## marcasite FeS2 (space group Pnnm), (100) surface, 11.0 Å film
LDA results
remark: doubtful: it includes the strain energy of another functional's geometry
surface formation energy: 2.3 J/m^2

## Al4 As4 Se1 Zn1 (space group R3m), (11-20) face, 6.0 Å film
r2SCAN results
surface formation energy: 0.8 J/m^2

## As2 Be2 Li1 Na1 (space group P-3m1), (11-20) face, 3.8 Å film
PBEsol results
surface formation energy: 0.6 J/m^2

## Fe5 Rh1 (space group C2/m), (100) face, 4.3 Å film
r2SCAN+rVV10 results
remark: doubtful: it includes the strain energy of another functional's geometry
surface formation energy: 2.9 J/m^2

## hexagonal Gd2O3 (space group P-3m1), (0001) surface, 17.5 Å film
LDA results
remark: doubtful: it includes the strain energy of another functional's geometry
surface formation energy: 1.1 J/m^2

## Au1 Zn2 Zr1 (space group Fm-3m), (110) face, 9.0 Å film
PBEsol results
surface formation energy: 1.3 J/m^2

## Rh1 V2 W1 (space group P4/mmm), (110) face, 8.6 Å film
vdW-DF2 results
remark: doubtful: it includes the strain energy of another functional's geometry
surface formation energy: 2.0 J/m^2

## As2 Ir1 La1 Rh1 (space group P4/nmm), (100) face, 8.6 Å film
MACE-MPA-0 (machine-learned potential) results
surface formation energy: 0.9 J/m^2

## Ag1 Ba1 Bi1 (space group P4/nmm), (100) face, 7.5 Å film
LDA results
remark: doubtful: it includes the strain energy of another functional's geometry
surface formation energy: 0.7 J/m^2

## Mg1 Pb2 S1 Se2 (space group P3m1), (11-20) face, 8.2 Å film
PET-OMat-S (machine-learned potential) results
surface formation energy: 0.2 J/m^2

## NaLuPo2 (space group R-3m), (11-20) surface, 8.8 Å film
HSE06 results
surface formation energy: 0.4 J/m^2

## half-Heusler VRuSb, (110) face, 12.7 Å film
r2SCAN+rVV10 results
surface formation energy: 2.1 J/m^2